formula; symmetry; functional; result
MnZnTe2; P-4m2, no. 115; r2SCAN+rVV10; "NN Zn–Te separation 2.64 Å; NN Mn–Te separation 2.70 Å"
ZnK2Ge2O6; C222_1, no. 20; r2SCAN meta-GGA; "NN Ge–O separation 1.73 Å; NN Zn–O separation 1.94 Å; NN K–O separation 2.69 Å"
MgKAs; P4/nmm, no. 129; r2SCAN+rVV10; "NN Mg–As separation 2.70 Å; NN K–As separation 3.45 Å"
TlP5; Pmc2_1, no. 26; r2SCAN meta-GGA; "P–P nearest-neighbor distance 2.14 Å; NN Tl–P separation 3.02 Å"
4H-NbSe2; P-6m2; r2SCAN+rVV10; NN Nb–Se separation 2.60 Å
TeO2; Fdd2, no. 43; r2SCAN meta-GGA; NN Te–O separation 1.89 Å
La3AlVS7; P63; r2SCAN meta-GGA; "NN Al–S separation 2.22 Å; NN V–S separation 2.53 Å; NN La–S separation 2.89 Å"
MoTaMgO6; P4_2nm, no. 102; r2SCAN+U; "NN Mo–O separation 1.91 Å; NN Ta–O separation 1.95 Å; NN Mg–O separation 2.03 Å"
Tl4SiS4; Cc, no. 9; r2SCAN+rVV10; "NN Si–S separation 2.12 Å; NN Tl–S separation 2.92 Å"
Na2TiO3; C2/c; r2SCAN meta-GGA; "NN Ti–O separation 1.77 Å; NN Na–O separation 2.31 Å"
AgPtAsS2; Cmc21; r2SCAN meta-GGA; "NN As–S separation 2.25 Å; NN Pt–S separation 2.39 Å; NN Ag–S separation 2.44 Å"
Mg6GeO8; Fm-3m, no. 225; r2SCAN meta-GGA; "NN Ge–O separation 1.91 Å; NN Mg–O separation 2.10 Å"
Cr2CoSe4; C2/m, no. 12; r2SCAN meta-GGA; "NN Cr–Se separation 2.50 Å; NN Co–Se separation 2.52 Å"
Cu2Sr3O6; I4/mmm, no. 139; r2SCAN meta-GGA; "NN Cu–O separation 1.94 Å; NN Sr–O separation 2.47 Å"
LiNd2IrO6; P21/c; r2SCAN meta-GGA; "NN Ir–O separation 1.93 Å; NN Li–O separation 2.04 Å; NN Nd–O separation 2.36 Å"
Ca4SiN4; P2_1/c, no. 14; r2SCAN meta-GGA; "NN Si–N separation 1.77 Å; NN Ca–N separation 2.35 Å"